Simulation summary

gas-phase dissociation FeCpCl(CO)⁺ → FeCl(CO) + Cp⁺ | ωB97M-V//ωB97X-D3(BJ) (remark: not checked against measurements) | 0 K dissociation energy: 3.30 eV
gas-phase dissociation guan⁻ → (CH3)2NC(N)NCH(CH3)2 + iPr⁻, parent molecule: the neutral radical of the N,N'-diisopropyl-2-dimethylamidoguanidinato ligand | ωB97M-V//ωB97X-D3(BJ) (remark: not checked against measurements) | 0 K dissociation energy: 5.40 eV
gas-phase dissociation ZnCl(dmae)⁺ (rearranged) → ZnCl⁺ + dmae, dmae: 2-dimethylaminoethoxo | ωB97M-V//ωB97X-D3(BJ) (remark: not checked against measurements) | 0 K dissociation energy: 4.88 eV
formation of the Ru(CO)2⁻ product ion from gas-phase Ru(CO)2(PF3)⁻ by PF3 loss | ωB97M-V//ωB97X-D3(BJ) (remark: not checked against measurements) | 0 K dissociation energy: 2.26 eV
breakup of the free TaF(NH2)⁻ ion into separated TaF and NH2⁻ fragments | ωB97M-V//ωB97X-D3(BJ) (remark: not checked against measurements; a ground state's spin is unsure) | 0 K dissociation energy: 4.52 eV
gas-phase dissociation AlH(SMe)⁻ → Al(SMe)⁻ + H | ωB97M-V//ωB97X-D3(BJ) (remark: not checked against measurements) | 0 K dissociation energy: 3.03 eV
unimolecular decomposition FeI(CO)4⁻ → I + Fe(CO)4⁻ in vacuum | ωB97M-V//ωB97X-D3(BJ) (remark: not checked against measurements; the double hybrid and the other functionals disagree) | 0 K dissociation energy: 2.65 eV
the gas-phase dissociation Se(OH)(OiPr)⁻ → Se(OH) + OiPr⁻ | ωB97M-V//ωB97X-D3(BJ) (remark: not checked against measurements) | 0 K dissociation energy: 1.46 eV
dissociation of MnS⁻ into Mn and S⁻ in the gas phase | ωB97M-V//ωB97X-D3(BJ) (remark: not checked against measurements; a ground state's spin is unsure) | 0 K dissociation energy: 2.42 eV
the gas-phase dissociation GaH3(NH3)⁻ (in loosely held pieces) → GaH2(NH3) + H⁻ | ωB97M-V//ωB97X-D3(BJ) (remark: not checked against measurements; the ion is at best metastable; a dipole-bound anion wouldn't show in this basis) | 0 K dissociation energy: 2.45 eV
Br⁻ + HfBr2 dissociation channel of isolated HfBr3⁻ | ωB97M-V//ωB97X-D3(BJ) (remark: not checked against measurements; spin-contaminated) | 0 K dissociation energy: 2.43 eV
gas-phase fragmentation reaction [Ru(PF3)3]⁺ → [PF3]⁺ + Ru(PF3)2 | ωB97M-V//ωB97X-D3(BJ) (remark: not checked against measurements; a ground state's spin is unsure) | 0 K dissociation energy: 5.70 eV
gas-phase dissociation MoCp2Cl2⁺ → MoCp2Cl + Cl⁺ | ωB97M-V//ωB97X-D3(BJ) (remark: not checked against measurements) | 0 K dissociation energy: 9.16 eV
gas-phase dissociation MoOCl(OtBu)⁻ → MoCl(OtBu) + O⁻ | ωB97M-V//ωB97X-D3(BJ) (remark: not checked against measurements) | 0 K dissociation energy: 6.76 eV
Cl⁻ + ZrBr3 dissociation channel of isolated ZrClBr3⁻ | ωB97M-V//ωB97X-D3(BJ) (remark: not checked against measurements) | 0 K dissociation energy: 3.12 eV
gas-phase dissociation HfCl3(NMe2)⁻ → HfCl2(NMe2)⁻ + Cl | ωB97M-V//ωB97X-D3(BJ) (remark: not checked against measurements) | 0 K dissociation energy: 5.07 eV
HfCl2(OH)⁺ → HfCl2⁺ + OH (gas phase) | ωB97M-V//ωB97X-D3(BJ) (remark: not checked against measurements) | 0 K dissociation energy: 5.87 eV
gas-phase dissociation n-C3F7OCF=CF2⁺ → CF2CFOCF2CF2⁺ (rearranged) + CF3, parent molecule: perfluoro(propyl vinyl ether) | ωB97M-V//ωB97X-D3(BJ) (remark: not checked against measurements) | 0 K dissociation energy: 2.62 eV
gas-phase Br-loss channel [RhCl2Br]⁺ → [RhCl2]⁺ + Br | ωB97M-V//ωB97X-D3(BJ) (remark: not checked against measurements; a ground state's spin is unsure) | 0 K dissociation energy: 1.75 eV
dissociation of OF⁻ into O and F⁻ in the gas phase | ωB97M-V//ωB97X-D3(BJ) (remark: not checked against measurements) | 0 K dissociation energy: 1.14 eV
unimolecular decomposition Si2F6⁻ → F + SiF3SiF2⁻ in vacuum, parent molecule: hexafluorodisilane | ωB97M-V//ωB97X-D3(BJ) (remark: not checked against measurements) | 0 K dissociation energy: 4.73 eV
Ba + H⁺ dissociation channel of gas-phase BaH⁺ | ωB97M-V//ωB97X-D3(BJ) (remark: not checked against measurements) | 0 K dissociation energy: 10.78 eV
gas-phase dissociation nPrCHO⁺ → CH3CH2CHCHO⁺ (rearranged) + H, parent molecule: butanal | ωB97M-V//ωB97X-D3(BJ) (remark: not checked against measurements) | 0 K dissociation energy: 0.88 eV
decomposition of gaseous InCl(OH2)⁻ (loosely associated fragments) into neutral In(OH2) and the Cl⁻ anion | ωB97M-V//ωB97X-D3(BJ) (remark: not checked against measurements) | 0 K dissociation energy: 1.54 eV
loss of Cl⁺ from gas-phase CoCl(OH)⁺ leaving neutral Co(OH) | ωB97M-V//ωB97X-D3(BJ) (remark: not checked against measurements; spin-contaminated) | 0 K dissociation energy: 7.26 eV
the gas-phase dissociation WCl4(OH)⁺ → WCl4 + OH⁺ | ωB97M-V//ωB97X-D3(BJ) (remark: not checked against measurements) | 0 K dissociation energy: 7.88 eV
gas-phase dissociation GaMe2(NH3)⁺ → GaMe(NH3)⁺ + CH3 | ωB97M-V//ωB97X-D3(BJ) (remark: not checked against measurements) | 0 K dissociation energy: 3.41 eV
gas-phase dissociation P(vinyl)2⁺ → P(vinyl) + C2H3⁺ | ωB97M-V//ωB97X-D3(BJ) (remark: not checked against measurements) | 0 K dissociation energy: 4.30 eV
the gas-phase dissociation AlEtCl2⁺ → AlEtCl + Cl⁺ | ωB97M-V//ωB97X-D3(BJ) (remark: not checked against measurements) | 0 K dissociation energy: 8.63 eV
gas-phase dissociation GaCl2(NEtMe)⁺ → GaCl(NEtMe) + Cl⁺ | ωB97M-V//ωB97X-D3(BJ) (remark: not checked against measurements) | 0 K dissociation energy: 9.08 eV
gas-phase dissociation InMe2(dmp)⁻ (rearranged) → InMe2 + dmp⁻, dmp: 3-dimethylaminopropyl | ωB97M-V//ωB97X-D3(BJ) (remark: not checked against measurements; the ion is at best metastable; a dipole-bound anion wouldn't show in this basis) | 0 K dissociation energy: 2.84 eV
gas-phase dissociation Si(NMe2)(OEt)⁺ → Si(NMe2) + OEt⁺ (rearranged) | ωB97M-V//ωB97X-D3(BJ) (remark: not checked against measurements) | 0 K dissociation energy: 2.85 eV